When a surface Pd atom (bonded to 2 H and 9 Pd; 0.1 Å above the adsorbate-free surface's top heavy atom) beside reacted H2 (split into 2 × H (on Pd)) on adsorbate-free Pd(111) (adsorbate coverage of 0.95 per nm²) is calculated with r2SCAN+rVV10 (remark: other products may be lower), the length of the shortest palladium–hydrogen bond is 1.80 Å, the maximum Pd–H bond length is 1.82 Å, the minimum Pd–Pd bond length is 2.75 Å and the Pd-Pd bond length (max) is 2.82 Å.